Compound & Symmetry & System & Functional & Remark & Result \\
\hline
Pd(111) (clean surface) & - & C atom (in C5H5Mg; bonded to H, 2 C and Mg; one of 5 alike) of reacted MgCp2 (split into C5H5Mg (on Pd) and C5H5 (on Pd)), coverage = 0.95/nm2 & RPBE ΔSCF on r²SCAN+rVV10 geometries & its lab check passed, but had no case like this; other products may be lower; a charge-transfer final state, so the main line may lie higher & core-level C 1s binding energy (from the Fermi level, calibrated to one measured line) 284.06 eV \\
fluorinated monoclinic HfO2(-111), with 18.3 F per nm² & - & one impact of a neutral 50 eV Ar atom, incident along the normal, aimed at a point 0.1 Å from the highest Hf atom, on a line that passes 0.54 Å from F 1.8 Å above the top and 0.10 Å from Hf at the top, slab at 0 K, depths below the host's highest atom, negative above it & r²SCAN molecular dynamics & one trajectory, not a mean & depth of the projectile (at 27.5 fs) -1.84 Å; depth of the projectile (at 38.2 fs) -1.54 Å; depth of the projectile (at 70.2 fs) -2.36 Å; depth of the projectile (at 100.7 fs) -3.44 Å; depth of the projectile (at 121.2 fs) -4.18 Å; depth of the projectile (at 152 fs) -5.32 Å \\
4H-silicon carbide & - & (Al_Si–B_C) defect complex, 4H polytype, charge +1, spin 1/2, on the hexagonal site of Si and the quasi-cubic site of C, about Cs symmetry, nucleus: Si with 4 C at 1.88 to 1.89 Å, 4.74 Å from the atom with the most spin, mean of 2 alike & DD-PBE0 on HSE06 geometries & this charge is never the stable one; probably depends on the cell's size; rough, as it's sensitive to the k-mesh; the isotropic part lacks core polarization & isotropic ²⁹Si hyperfine coupling a 9.25 MHz; axial ²⁹Si hyperfine coupling b (A∥ = a + 2b) -1.93 MHz \\
non-crystalline InGaZnO4 & - & O atom (bonded to 1 In, 1 Ga and 1 Zn; 3.21 Å from the defect) at an O vacancy with one H 3.4 Å away (charge -1; as H on metal; the missing O was bonded to 3 In and 1 Ga; the metals nearest to the vacant site are Ga at 1.5 Å, Zn at 1.9 Å, Ga at 2.2 Å, Zn at 3.2 Å and Ga at 3.3 Å) & DFT (r2SCAN) & such values missed their lab check; a learned potential made the glass; metals trap two of the electrons, and in HSE06 such forms are almost never as stable as charge +1; the sign means little, as η is near 1 & quadrupole coupling C_Q of ¹⁷O -5.37 MHz; field-gradient asymmetry η 0.95 \\
quartz-type germanium dioxide & - & (Si_Ge–Y_Ge) defect complex, charge -1, C1 symmetry, local vibrational mode: the 3rd highest of 7, in a phonon gap & DFT (r2SCAN) & its lab check passed, but had no case like this; the structure may be metastable in r2SCAN & isotope shift of the harmonic wavenumber (³⁰Si in place of ²⁸Si at the defect's Si) -3.8 cm-1; isotope shift of the harmonic wavenumber (¹⁸O in place of ¹⁶O at an O 1.65 Å from the defect's Si) -13.4 cm-1 \\
AlMo3 & Pm-3n & boron trapped by the molybdenum vacancy, B with 11 Mo and 1 Al neighbours, one Al moved onto an Mo site, vacancy formation included, B from α-rhombohedral B, removed Mo referenced to the pure element & PBEsol on rescaled r²SCAN geometries & not checked against measurements & solution energy (without zero-point energy) 2.49 eV \\
wurtzite aluminum nitride & - & (Mg_Al–Ti_Al) defect complex, charge -1, spin 1/2, about Cs symmetry, nucleus: Al with 4 N at 1.85 to 1.90 Å, 3.18 Å from the atom with the most spin, mean of 2 alike & PBEsol on HSE06 geometries & the isotropic part lacks core polarization & isotropic ²⁷Al hyperfine coupling a 14.2 MHz; axial ²⁷Al hyperfine coupling b (A∥ = a + 2b) 1.05 MHz \\
Re at the Σ5 (310)/[001] symmetric tilt GB in body-centred cubic W & - & area per solute atom of 0.79 nm² & DFT (PBEsol) & only its sign in r2SCAN was checked against measurements & Rice-Wang change in the work of separation per solute atom (negative if embrittling) (solute at its most stable site on either fracture surface) 0.11 eV \\
Si2Cl6 adsorbed on Si-terminated tetragonal MoSi2(112) precovered with 3.0 (Cp) per nm² & - & 1.65 nm² cell & optB88-vdW//rev-vdW-DF2 & the same calculation in rev-vdW-DF2 missed its lab check on clean surfaces; the search may have missed a lower arrangement of the layer & adsorption energy (negative if bound) -0.85 eV \\
a-In–Ga–Zn–O with cation ratio In:Ga:Zn = 1:1:4 & - & Zn atom (bonded to 4 O; 3.97 Å from the defect) at an O vacancy with one H 3.8 Å away (charge -1; as H on metal; the missing O was bonded to 1 In, 1 Ga and 2 Zn; the metals nearest to the vacant site are Zn at 1.6 Å, In at 1.6 Å, Zn at 2.1 Å, Zn at 2.4 Å and Ga at 2.9 Å) & DFT (r2SCAN) & not checked against measurements; a learned potential made the glass; it may ionize in a larger cell; metals trap two of the electrons, and in HSE06 such forms are almost never as stable as charge +1; without the cell's charged background, about 0.2 eV higher per unit of positive charge; with the core hole its sign may differ & initial-state Zn 1s binding-energy shift (relative to its element's mean in the defect-free film) 0.16 eV; initial-state Zn 1s binding-energy shift (relative to the same atom without the defect) 0.01 eV \\
substitutionally Cl-doped HfS2 (P-3m1, 1.04% of S sites, 3.1×10²⁰ cm⁻³) & - & layered bulk, neutral dopants in a periodic supercell, undoped r2SCAN+rVV10 lattice parameters, without SOC & TASK on r²SCAN+rVV10 geometries & not checked against measurements & band velocity relative to the undoped band's (corrected for the array's band folding, at the Fermi surface) 0.96; spectral weight kept by the unfolded band (at the Fermi surface) 77 %; share of the band on Cl (at the Fermi surface) 0.3 %; share of the band on the replaced atom before doping (at the Fermi surface) 0.2 % \\
TiF3-NHTi(OH)3 + H3PO4 reaction in water (Ti–N cleavage, cluster model of an oxidized Ti nitride surface) & - & 1 M etchant, 3 more waters treated explicitly, bond from the metal to the incoming group forms first & ωB97M-V/SMD//B3LYP-D4 & this method missed its lab check; includes the metal's uptake of water; the metal may hold too few waters; forms with a further bridge, which can be much lower, were left out & Gibbs energy of the reactant complex relative to the separated reactants (25 °C) -77.7 kJ/mol; Gibbs energy of the first transition state relative to the separated reactants (Ti-O forms, 25 °C) -58.3 kJ/mol; Gibbs energy of the intermediate relative to the separated reactants (with the bond whole and a new group other than water on the metal, 25 °C) -111.6 kJ/mol; Gibbs energy of the product complex relative to the separated reactants (25 °C) -164.3 kJ/mol \\
amorphous In-Zn-O with In:Zn = 1:3 & - & In atom (bonded to 5 O; 3.63 Å from the defect) at an O vacancy holding two H (charge 0; as two H on metals; the missing O was bonded to 4 Zn; nearest metals Zn at 1.7 Å, Zn at 2.0 Å, Zn at 2.5 Å, Zn at 3.1 Å and Zn at 3.4 Å) & DFT (r2SCAN) & not checked against measurements; a learned potential made the glass; includes a lasting rearrangement of the glass; with the core hole its sign may differ & initial-state In 1s binding-energy shift (relative to its element's mean in the defect-free film) 0.17 eV; initial-state In 1s binding-energy shift (relative to the same atom without the defect) -0.13 eV \\
cristobalite-like germanium diselenide & I-42d & Li_i center & DD-RSH-CAM & this charge state isn't settled & distance from the Li atom to its nearest neighbour, Se (charge -1) 2.53 Å \\
Be/Ge co-doped zinc-blende GaN (25% Be and 25% Ge, as fractions of cation sites) & - & σ = 0, single SQS configuration, Ga24Be12Ge12N48 & DFT (r2SCAN) & the same calculation in HSE06 missed its lab check & calculated band gap (counting any defect levels) 2.53 eV \\
rhombohedral bismuth selenide & R-3m & K_i center & hybrid DFT (HSE06) & a lower state may be missing; this method missed its lab check & highest stable charge 1 e; lowest stable charge 0.00 e \\
vacuum-separated Hf0.5Zr0.5O2 (011) slab containing 8 cation planes and constructed from the antipolar orthorhombic structure (space group Pbca) & - & hkl relative to a 10.0 Å × 5.2 Å × 5.1 Å cell, alternating Hf and Zr cation planes, each surface covered with 6 H2O per 73 Å² cell & one-shot HSE06 on r²SCAN+rVV10 orbitals and geometries & not checked against measurements; some molecules are loosely bound and turn easily; sensitive to the arrangement of H & change in ionisation energy from the bare film (from the bulk band edge, mean of both faces) -0.84 eV \\
the first intermediate in the aqueous cleavage of the Si-Ge bond of Si(OH)3-Ge(SiH3)3 (a cluster model of SiGe) by HF & - & 3 further explicit waters, etchant at 1 mol/L, associative path; at this point: adduct & ωB97M-V/SMD//B3LYP-D4 & - & Si-Ge Wiberg bond order (bond to the leaving group) 0.81; intrinsic atomic orbital charge on the central Si 1.63 e; intrinsic atomic orbital charge on the leaving Ge -0.38 e; Si-F Wiberg bond order (new bond) 0.46 \\
AlInP2 & P-4m2 & Li_In center & DD-RSH-CAM & a further charge may be stable & lowest stable charge -2 e \\
tungsten mononitride (WN) & Pm-3m & Zr_i center & RPBE on r²SCAN geometries & not checked against measurements & solution energy (against bulk Zr) -0.98 eV \\
tungsten carbide (WC) & P-6m2 & WC-type structure, under hydrostatic tension & DFT (r2SCAN) & past the first instability in r2SCAN & stiffness of the softest long-wavelength acoustic wave (at 12% mean linear strain) 54.6 GPa \\
an O vacancy near the interface of amorphous SiO2 on β-Ga2O3(-201) & - & 1.7 Å into the β-Ga2O3 from interface 1, total charge 0, reaction: the O vacancy + H2 → 2 H on its cations & RPBE & one path at one site in one model; the start was held apart, and is no minimum; not checked against measurements & forward barrier 1.00 eV; reaction energy (final less initial state) -0.64 eV \\
β-silicon nitride & - & (C_Si–Ge_Si) defect complex, charge -1, spin 1/2, about C1 symmetry, nucleus: Si with 4 N at 1.72 to 1.75 Å, 2.75 Å from the atom with the most spin & hybrid DFT (HSE06) & - & net spin on the atom (in its Voronoi cell) 0.012 electrons; net s spin on the atom (in its PAW sphere) 0.005 electrons; net p spin on the atom (in its PAW sphere) 0.005 electrons; net d spin on the atom (in its PAW sphere) 0.002 electrons \\
Si dangling bond (backed by two Si and one O) with added F near the interface of Al-doped HfO2/SiO2 on Si(001) & - & in the silicon layer, 0.5 Å away from interface 4 with SiO2, bottom (001) face & hybrid DFT (HSE06) & one site in one model & net spin moment (charge state 0) 0.00 μB; length of the F atom's shortest bond, to Si (charge state 0) 1.597 Å; intrinsic atomic orbital (IAO) charge of the F atom (charge state 0) -0.54 e \\